Computed values

cubic MgZn₃Se₄ (space group P4̄3m) by HSE06 (remark: doubtful: it includes the strain energy of another functional's geometry) → ΔH_mix relative to ZnSe (F4̄3m) and MgSe (F4̄3m) 8.894 meV atom⁻¹